Simulation summary

1. TaN (space group P-6m2), Pt on N's site: PBEsol on r2SCAN geometries (remark: not checked against measurements) E_sol(Pt) vs. bulk Pt and N2 10.20 eV
2. Ruddlesden-Popper Sr4Ti3O10 with 2 K for Sr and 2 Ta for Ti in 2 formula units, lowest arrangement found, stress-free, space group C2, the ideal Ruddlesden-Popper cell's axes a ≤ b: PBEsol on r2SCAN+rVV10 geometries (remark: not checked against measurements; the Ruddlesden-Popper cell can't hold tilts that may lower it) a-axis Born effective charge averaged over the O atoms -2.99 e, mean Born effective charge Z*_bb of O -2.99 e, average Born effective charge of O along the c axis -2.62 e
3. amorphous Ga-Zn mixed oxide with a molar Ga-to-Zn ratio of 5:1, Ga atom (with a share of the trapped electrons; neighbours O at 1.90, 1.94 and 1.95 Å; H at 2.07 Å; nearest metal Ga at 2.57 Å; 1.61 Å from the defect) at an O vacancy holding one H (charge -1; as H on metal; the missing O was bonded to 3 Ga; nearest metals Ga at 1.6 Å, Ga at 1.7 Å, Ga at 2.2 Å, Ga at 3.2 Å and Ga at 3.3 Å): r2SCAN ΔSCF (remark: not checked against measurements; a learned potential made the glass; metals trap two of the electrons; without the cell's charged background, about 0.2 eV higher per unit of positive charge) Ga 2p core-level shift (CLS) from the mean Ga binding energy in the pristine film -0.33 eV
4. aqueous cleavage of the Sn-O bond of Sn(CH3)(OH)2-OSn(OH)2CH3 (a cluster model of a tin-oxo resist) by Cl⁻, 3 extra explicit H2O, [etchant] = 1 M, incoming ligand coordinates to the metal first: r2SCAN-D4/SMD//B3LYP-D4 (remark: this method missed its lab check; the change with temperature is unreliable; the metal has fewer neighbors than in many solids, so may react far more easily than its film; the metal may hold too few waters; ωB97M-V's barriers on metals are below measured ones; forms with a further bridge, which can be much lower, were left out) log10 of the Eyring rate constant per bond (s⁻¹) at 80 °C and 1 M etchant 8.8
5. gas-phase insertion Ni(tmeda)Cl2 + SiF2 → Ni(SiClF2)(tmeda)Cl, tmeda: tetramethylethylenediamine: collision theory for hard spheres 5 Å across (remark: not checked against measurements; no saddle was found, and the real rate may be far lower; needs a change of spin, so may be far slower; may be far slower at low pressure) upper-bound log10 k_inf (triplet pathway, T = 100 °C, k_inf in cm3 molecule-1 s-1) -9.5, upper-bound log10 k_inf (triplet pathway, T = 200 °C, k_inf in cm3 molecule-1 s-1) -9.5, upper-bound log10 k_inf (triplet pathway, T = 300 °C, k_inf in cm3 molecule-1 s-1) -9.4, upper-bound log10 k_inf (triplet pathway, T = 400 °C, k_inf in cm3 molecule-1 s-1) -9.4
6. hydroxylated (0001) surface of hexagonal La2O3 with 10.0 OH groups per nm², C atom (in C7H12NOZr; bonded to 3 H and N; one of 2 alike) of the adsorbed product of the step O-Zr(C5H5)(NMe2)2* + H2O → O-Zr(C5H5)(NMe2)(OH)* + HNMe2 (earlier: ZrCp(NMe2)3 binds at O-H and loses NMe2 as HNMe2), 0.83 nm⁻² coverage: PBEsol ΔSCF on r2SCAN+rVV10 geometries (remark: its lab check passed, but had no case like this; one of several forms of this termination; the surface is metastable, as it has a lower form; the product may have lower forms; a little less sure, as it converged slowly) binding energy E_b of the carbon 1s level with respect to the vacuum level of the surface without adsorbates (calibrated to one measured line) 289.11 eV
7. HfZrO4 (space group Pc), Si on Hf's site next to Si on Hf's site, polar orthorhombic phase, Hf and Zr in alternate (001) planes, charge 0, C1 symmetry, local vibrational mode: the 3rd highest of 3 found about its light atoms, mostly of atoms other than the defect's Si and Si: HSE06 at r2SCAN's lattice (remark: its lab check passed, but had no case like this; may lie within the host's longitudinal optical band) vibrational wavenumber in the harmonic approximation using a cell with 96 sites and a single k point 808 cm⁻¹
8. gaseous BCl2(iPr-amd), name: dichloro(N,N'-diisopropylacetamidinato)borane: G0W0@ωB97X-D3(BJ)//ωB97X-D3(BJ) BE of occupied level 7 (levels counted from the highest, degeneracies grouped) 12.4 eV, BE of occupied level 8 (levels counted from the highest, degeneracies grouped) 12.7 eV, BE of occupied level 9 (levels counted from the highest, degeneracies grouped) 13.0 eV, BE of occupied level 10 (levels counted from the highest, degeneracies grouped) 13.2 eV, BE of occupied level 11 (levels counted from the highest, degeneracies grouped) 13.8 eV, BE of occupied level 12 (levels counted from the highest, degeneracies grouped) 14.0 eV
9. alpha-Al2O3 (space group R-3c), Ga replacing Al adjacent to a vacancy on the O sublattice, lowest-energy configuration for each charge state: DD-r2SCAN (remark: not checked against measurements) defect relaxation volume for q = 0 1.1 Å^3, strain derivative of the formation energy in charge state 0 under tensile biaxial strain in the (001) plane -21 meV/%, lowest slope of formation energy vs. tensile strain among defect orientations, uniaxial stress along [100], charge 0 -53 meV/%, strain derivative of the defect formation energy for uniaxial stress along [100] (tensile strain positive), charge state 0, maximum over defect orientations 32 meV/%
10. reactant complex of the gas-phase ligand exchange Cu(iPr-amd) + Al(N(CH3)2)3 → Cu(N(CH3)2) + Al(N(CH3)2)2(iPr-amd), singlet; iPr-amd: N,N'-diisopropylacetamidinate: ωB97X-D3(BJ) scissile Cu–N bond distance 1.93 Å, Mayer bond order (MBO) of the Cu–N bond cleaved during the reaction 1.00, scissile Al–N bond distance 1.86 Å, Mayer bond order (MBO) of the Al–N bond cleaved during the reaction 0.79, r(Cu–N) for the bond made in the reaction 1.96 Å, Mayer bond order of the Cu–N bond formed in the reaction 0.49
11. O3 adsorbed on GaN(10-10), with one NH2 on each top Ga and one H on each top N, coverage 1.01 per nm², intact: RPBE-D3//r2SCAN+rVV10 (remark: not checked against measurements; at best metastable, as a reacted form is lower in r2SCAN+rVV10) E_ads (negative for stable adsorption) -0.62 eV
12. gaseous SiPh(OMe)3, name: trimethoxy(phenyl)silane: G0W0@ωB97X-D3(BJ)//ωB97X-D3(BJ) BE of occupied level 13 (levels counted from the highest, degeneracies grouped) 15.2 eV, BE of occupied level 14 (levels counted from the highest, degeneracies grouped) 15.6 eV, BE of occupied level 15 (levels counted from the highest, degeneracies grouped) 15.9 eV, BE of occupied level 16 (levels counted from the highest, degeneracies grouped) 16.5 eV, BE of occupied level 17 (levels counted from the highest, degeneracies grouped) 17.2 eV, BE of occupied level 18 (levels counted from the highest, degeneracies grouped) 17.9 eV
13. amorphous In-Ga-Zn-O (In:Ga:Zn = 3:1:2), O atom (of a hydroxyl; neighbours Zn at 2.07 Å (which has 4 O), Zn at 2.07 Å (4 O), In at 2.26 Å (6 O); H at 0.967 Å; 0.97 Å from the defect) at an O vacancy holding two H (charge +2; as one H on metal and a hydroxyl; the missing O was bonded to 4 In; nearest metals In at 2.1 Å, In at 2.3 Å, In at 2.3 Å, In at 2.6 Å and Ga at 3.5 Å): LAK on r2SCAN geometries (remark: such values missed their lab check; a learned potential made the glass) C_Q(¹⁷O) -6.79 MHz, EFG tensor asymmetry 0.43
14. amorphous Ga-Zn mixed oxide with a molar Ga-to-Zn ratio of 1:1, Zn atom (neighbours O at 1.86, 1.90, 1.99 and 2.21 Å; nearest metal Zn at 2.68 Å; 2.4 Å from the defect) at interstitial H (charge +1; as a hydroxyl; nearest metals Zn at 2.4 Å, Zn at 2.4 Å, Zn at 2.4 Å, Zn at 2.7 Å and Ga at 2.7 Å): LAK ΔSCF on r2SCAN geometries (remark: not checked against measurements; a learned potential made the glass; without the cell's charged background, about 0.2 eV higher per unit of positive charge) Zn 2p core-level shift (CLS) from the mean Zn binding energy in the pristine film 0.21 eV
15. bare (0001)-oriented ruthenium surface, C atom (in C3H9Si; bonded to 3 H and Si, and to Ru of the surface; one of 2 alike) of the adsorbed product of the step SiMe3(NMe2) → SiMe3* + NMe2*, 0.99 nm⁻² coverage: r2SCAN+rVV10 (remark: the product may have lower forms) shortest C–H bond 1.09 Å, largest bond length d(C–H) 1.13 Å, bonded C–Si distance 1.93 Å, carbon–ruthenium bond distance to the surface 2.51 Å, z coordinate relative to the highest non-hydrogen atom of the slab without adsorbate 2.6 Å
16. amorphous In-Ga-Zn-O (In:Ga:Zn = 1:2:1), O atom (bonded to 3 Ga; 3.26 Å from the defect) at interstitial H (charge -1; as a hydroxyl; nearest metals Ga at 2.4 Å, Ga at 2.5 Å, In at 3.1 Å, Ga at 3.3 Å and Ga at 3.3 Å): DFT-r2SCAN (remark: such values missed their lab check; a learned potential made the glass; metals trap two of the electrons, and in HSE06 such forms are almost never as stable as charge +1; includes a lasting rearrangement of the glass) C_Q(¹⁷O) 5.91 MHz, EFG tensor asymmetry 0.46
17. V_N–H complex near the Si3N4/polar Al0.25Ga0.75N interface, 1.4 Å from the N-face Al0.25Ga0.75N (000-1) interface (interface 2) into the amorphous Si3N4: DFT-HSE06 (remark: one site in one model; the defect moves or rebonds away from this site; not checked against measurements) H binding energy, E_F at the bottom of the Al0.25Ga0.75N conduction band, reference interstitial H 5.7 Å into amorphous Si3N4, positive when bound -0.67 eV
18. LaF3(0001), ligand transfer F* + TiCl4 → Cl* + TiFCl3, which hands Cl to a top La atom (originally bonded to 9 F; already with 2 Cl in place of as many F), 1.33 nm² cell: r2SCAN+rVV10 (remark: other bonds change too) Bader charge of the reacting F atom at the transition state -0.66 e, Bader charge of the reacting Ti atom at the transition state 2.13 e, Bader charge of the reacting Cl atom at the transition state -0.74 e
19. MoF6 on the (110) surface of molybdenum precovered with 23.2 boron atoms per nm², supercell area of 1.12 nm²: rev-vdW-DF2 q_ads (Bader) -0.75 e, change in work function due to adsorption 0.25 eV
20. the aqueous cleavage of the Hf-O bond of Hf(OH)3-OHf(OH)3 (a cluster model of HfO2) by HF, 1 further explicit water, etchant at 1 mol/L, a path on which the metal first binds the new group: ωB97M-V/SMD//B3LYP-D4 (remark: this method missed its lab check; the metal has fewer neighbors than in many solids, so may react far more easily than its film; the metal may hold too few waters; ωB97M-V's barriers on metals are below measured ones; forms with a further bridge, which can be much lower, were left out) free energy of activation ΔG_act (25 °C, max. rise from reactants or any prior minimum) 68.1 kJ mol⁻¹, log10 of the Eyring rate constant per bond (s⁻¹) at 25 °C and 1 M etchant 0.9
21. GaSb (space group F-43m), Ga PKA, 4-fold coordinated by Sb, 144 atoms in the cell, 0 K, knock-on direction ≈3° from [110] and 38° from an outward bond vector, Ga atom 4.3 Å ahead and 0.2 Å off that line: r2SCAN molecular dynamics (remark: not checked against measurements) TDE for any surviving defect 7.93 eV, displacement threshold T_d for generating any Frenkel pair 7.93 eV
22. amorphous In-Ga oxide (In:Ga = 1:2), O atom (neighbours Ga at 1.86 Å (which has 5 O), Ga at 1.90 Å (5 O), In at 2.09 Å (5 O)), defect-free, quenched sample 8, 1 eV broadening, energy scale calibrated to ZnO's measured peak: r2SCAN with half a core hole (remark: such values missed their lab check; a learned potential made the glass) position of the 5th of 5 absorption peaks at the O K edge 546.5 eV
23. bare TiN(100) surface, ordered monolayer of C6H6O (R-OH → RO* + ½ H2, R = phenyl): optB88-vdW on rev-vdW-DF2 geometries (remark: not checked against measurements; a small difference, which magnifies errors) ΔE_rxn per additional molecule for a coverage change from 3.74 to 4.48 nm⁻² (exothermic if negative) -1.7 eV
24. regular As-As bond + 2 H, near the Al2O3/In0.5Ga0.5As(001) interface, As-terminated, 1.2 Å deep in In0.5Ga0.5As, measured from interface 2, its As-terminated (001) bottom face adjoining Al2O3: HISS (remark: one site in one model; includes a wider rearrangement of the stack; not checked against measurements) energy released on binding 2 free H atoms at constant charge +1 4.84 eV